Calculated properties

| Crystal | Symmetry | Case | Theory | Remark | Result |
|---|---|---|---|---|---|
| hexagonal vanadium phosphide VP | P-6m2 | - | HSE06 | doubtful: the average over energy may be far from the value at the Fermi level itself, and can even change the other way | electronic DOS in a window of about ±0.4 eV centered on the Fermi energy 0.271 states/eV per atom |
| VCr3W2 | Amm2 | - | PBEsol | - | electronic DOS in a window of about ±0.4 eV centered on the Fermi energy 0.569 states/eV per atom; Hill shear modulus 117.5 GPa; Young's modulus E in the Hill approximation 309.2 GPa; largest normal-mode wavenumber at the simulation cell's Brillouin-zone center 355.8 1/cm; alloy formation enthalpy from the I4/mmm parent compounds V2W and Cr2W -42.82 meV/atom; ν (Hill average) 0.315 |
| Pd2SeS3 | P-3m1 | - | rVV10 | - | electronic DOS in a window of about ±0.4 eV centered on the Fermi energy 0.375 states/eV per atom; Hill shear modulus 29.09 GPa; Young's modulus E in the Hill approximation 75.25 GPa; elastic stiffness constant C11 149.2 GPa; elastic stiffness constant C12 54.47 GPa; elastic stiffness constant C13 38.88 GPa |
| tetragonal W2CoRu5 intermetallic | I4/mmm | - | HISS | - | electronic DOS in a window of about ±0.4 eV centered on the Fermi energy 0.575 states/eV per atom; largest normal-mode wavenumber at the simulation cell's Brillouin-zone center 285.2 1/cm |
| CoNiTe2O2 | P4mm | - | PBEsol+U+SOC | - | electronic DOS in a window of about ±0.4 eV centered on the Fermi energy 0.555 states/eV per atom; largest single-site spin moment (m_max) 2.194 Bohr magnetons; largest single-atom μ_orb (magnitude) 0.138 Bohr magnetons |
| trigonal tantalum tungsten molybdenum sulfide TaWMo2S8 | P3m1 | using the TaWV2S8 cell parameters | rVV10 | - | electronic DOS in a window of about ±0.4 eV centered on the Fermi energy 0.191 states/eV per atom |
| trigonal palladium platinum sulfide Pd3PtS8 | P-3m1 | - | rVV10 | - | electronic DOS in a window of about ±0.4 eV centered on the Fermi energy 0.325 states/eV per atom; largest normal-mode wavenumber at the simulation cell's Brillouin-zone center 316.8 1/cm; alloy formation enthalpy from the P-3m1 parent compounds PdS2 and PtS2 1.666 meV/atom |
| orthorhombic LaYBi intermetallic | Fmmm | - | LDA+U+SOC | - | electronic DOS in a window of about ±0.4 eV centered on the Fermi energy 0.988 states/eV per atom |
| LuRu2GeSi | Fmm2 | - | AM05 | - | electronic DOS in a window of about ±0.4 eV centered on the Fermi energy 0.519 states/eV per atom |
| orthorhombic Sc2PdZn intermetallic | Immm | - | HSE06 | - | electronic DOS in a window of about ±0.4 eV centered on the Fermi energy 0.493 states/eV per atom |
| trigonal Sn3Ge8C | P3m1 | - | PBEsol | - | electronic DOS in a window of about ±0.4 eV centered on the Fermi energy 0.213 states/eV per atom |
| Mg4ZnCd3In4 | P-43m | - | HSEsol | - | electronic DOS in a window of about ±0.4 eV centered on the Fermi energy 0.321 states/eV per atom |
| trigonal Al3N2P | P3m1 | +3% [0001]/[11-20] shear strain | PBEsol | - | electronic DOS in a window of about ±0.4 eV centered on the Fermi energy 0.069 states/eV per atom; energy difference ΔE with respect to the unstrained lattice 2.132 meV/atom; shearing stress 1.718 GPa |
| orthorhombic cobalt aluminum tin silicide Co2Al2SnSi | Imma | - | r2SCAN | - | electronic DOS in a window of about ±0.4 eV centered on the Fermi energy 0.320 states/eV per atom; spin polarization around the Fermi energy 19.34 %; largest single-site spin moment (m_max) 0.676 Bohr magnetons |
| cubic silver chromium nickel telluride AgCr4NiTe8 | F-43m | - | OFR2 | - | electronic DOS in a window of about ±0.4 eV centered on the Fermi energy 0.451 states/eV per atom; spin polarization around the Fermi energy 30.13 %; largest single-site spin moment (m_max) 3.001 Bohr magnetons |
| monoclinic Sc2NO | C2/m | - | LDA | - | electronic DOS in a window of about ±0.4 eV centered on the Fermi energy 0.278 states/eV per atom |
| SrMg2PtSn | Fmm2 | - | r²SCAN+SOC | - | electronic DOS in a window of about ±0.4 eV centered on the Fermi energy 0.485 states/eV per atom |
| cubic aluminum telluride AlTe | Fm-3m | - | HISS | - | electronic DOS in a window of about ±0.4 eV centered on the Fermi energy 0.336 states/eV per atom |
| monoclinic wolframite-type CuWO4 | - | under biaxial strain of +2% in the (010) plane | PBEsol | not the ground state; doubtful: two programs disagree under PBEsol | electronic DOS in a window of about ±0.4 eV centered on the Fermi energy 0.286 states/eV per atom; spin polarization around the Fermi energy -29.18 %; mean in-plane stress (negative in compression) 3.287 GPa |
| hexagonal titanium zirconium nitride TiZr2N3 | P6_3/mmc | - | r2SCAN | - | electronic DOS in a window of about ±0.4 eV centered on the Fermi energy 0.469 states/eV per atom |
| Y3Zn | P4/mmm | - | MS-B86bl | - | electronic DOS in a window of about ±0.4 eV centered on the Fermi energy 1.261 states/eV per atom |
| hexagonal barium strontium gallium silicide BaSr3Ga4Si4 | P-6m2 | - | LDA | - | electronic DOS in a window of about ±0.4 eV centered on the Fermi energy 0.391 states/eV per atom |
| CoPd3Si8 | Cmmm | on the lattice of CoNi3Si8 | r2SCAN | - | electronic DOS in a window of about ±0.4 eV centered on the Fermi energy 0.107 states/eV per atom |
| monoclinic La4Ni3PtZn2 intermetallic | Cm | - | PBEsol | - | electronic DOS in a window of about ±0.4 eV centered on the Fermi energy 0.780 states/eV per atom; Hill shear modulus 23.84 GPa; Young's modulus E in the Hill approximation 65.45 GPa; largest normal-mode wavenumber at the simulation cell's Brillouin-zone center 194.2 1/cm; alloy formation enthalpy from the Immm parent compounds La2Ni2Zn and La2Pt2Zn -0.339 meV/atom; ν (Hill average) 0.373 |